Computed values

Formula, Symmetry, Method, Result, measured
tetragonal Hg2NbCl7, I-4m2, r²SCAN+rVV10, ρ 4.66 g cm⁻³; ΔE vs. competing phases 51 meV/atom; cohesive energy 2.94 eV/atom, -
CaRhSi, Pnma, r2SCAN meta-GGA, ρ 5.28 g cm⁻³; ΔE vs. competing phases 57 meV/atom; cohesive energy 4.91 eV/atom; total DOS at the Fermi energy 0.43 per eV per atom, -
orthorhombic YThB4C2, Pmm2, DFT (PBEsol), ρ 6.98 g cm⁻³; total DOS at the Fermi energy 0.28 per eV per atom, -
CsTl(IO3)2, R3m, r2SCAN meta-GGA, ρ 5.81 g cm⁻³; ΔE vs. competing phases 4 meV/atom; cohesive energy 3.02 eV/atom, -
chalcopyrite TlCuS2, -, r²SCAN+rVV10, ρ 6.28 g cm⁻³; ΔE vs. competing phases 3 meV/atom; cohesive energy 3.47 eV/atom; total DOS at the Fermi energy 0.02 per eV per atom, density = 6.32 g/cm³ (chalcopyrite)
beta-gallium(II) selenide, -, vdW-DF-cx, ρ 5.06 g cm⁻³; ΔE vs. competing phases -67 meV/atom, density = 5.03 g/cm³ (hexagonal)
Lu2CCl2, R-3m, r²SCAN+rVV10, ρ 7.18 g cm⁻³; ΔE vs. competing phases -51 meV/atom; cohesive energy 5.78 eV/atom, -
tetragonal Ba13Sn8Si6As22, I-42m, r²SCAN+rVV10, ρ 5.29 g cm⁻³; ΔE vs. competing phases -10 meV/atom; cohesive energy 3.98 eV/atom, -
trigonal ScHg4H3, P3m1, DFT (PBEsol), ρ 10.69 g cm⁻³; total DOS at the Fermi energy 0.16 per eV per atom, -
orthorhombic HfIrZn, Cmcm, r2SCAN meta-GGA, ρ 14.43 g cm⁻³; cohesive energy 5.81 eV/atom; total DOS at the Fermi energy 0.332 per eV per atom, -
Ga3Sb2H3, P21, r²SCAN+D4, ρ 4.94 g cm⁻³, -
orthorhombic lead chlorobromide, Pmn21, r2SCAN meta-GGA, ρ 5.60 g cm⁻³, -
Pb2O(IO3)2, Pc, r²SCAN+rVV10, ρ 6.84 g cm⁻³; cohesive energy 3.37 eV/atom, -
tetragonal Li2Pd3H3, I4/mmm, r2SCAN meta-GGA, ρ 7.13 g cm⁻³; ΔE vs. competing phases 32 meV/atom; cohesive energy 3.14 eV/atom; total DOS at the Fermi energy 0.11 per eV per atom, -
rhombohedral HgPdCl6, R-3c, r²SCAN+rVV10, ρ 4.67 g cm⁻³; ΔE vs. competing phases 35 meV/atom; cohesive energy 2.24 eV/atom, -
LuP3O9, C2221, r2SCAN meta-GGA, ρ 4.28 g cm⁻³; cohesive energy 5.77 eV/atom, -
NaAlF4, C2, DFT (PBEsol), ρ 2.55 g cm⁻³, -
hexagonal NbPtP, P-6m2, DFT (PBE), ρ 11.05 g cm⁻³; ΔE vs. competing phases 286 meV/atom; cohesive energy 5.90 eV/atom; total DOS at the Fermi energy 0.25 per eV per atom, -
orthorhombic magnesium selenate, Cmcm, r²SCAN+rVV10, ρ 3.90 g cm⁻³; ΔE vs. competing phases -80 meV/atom; cohesive energy 4.27 eV/atom, -
monoclinic indium monotelluride, C2/m, r2SCAN meta-GGA, ρ 5.17 g cm⁻³; ΔE vs. competing phases 50 meV/atom; cohesive energy 2.76 eV/atom, InTe (I4/mcm): density = 6.29 g/cm³ (298 K)
orthorhombic TaSeF3, Imm2, r²SCAN+rVV10, ρ 5.39 g cm⁻³; ΔE vs. competing phases 181 meV/atom; cohesive energy 5.31 eV/atom, -
rhombohedral lanthanum monohydride, R-3m, r²SCAN+rVV10, ρ 5.18 g cm⁻³; ΔE vs. competing phases 120 meV/atom; cohesive energy 3.73 eV/atom; total DOS at the Fermi energy 0.66 per eV per atom, -
MoO2, Pbcn, r2SCAN meta-GGA, ρ 6.57 g cm⁻³; cohesive energy 5.83 eV/atom; total DOS at the Fermi energy 0.276 per eV per atom, MoO2 (P21/c): cohesive energy = 6.03 eV per atom (heats of formation); MoO2 (rutile-type): density = 6.47 g/cm³
tetragonal Cs2MoBr6, I4/mmm, r²SCAN+rVV10, ρ 4.63 g cm⁻³; ΔE vs. competing phases -52 meV/atom; cohesive energy 3.22 eV/atom, -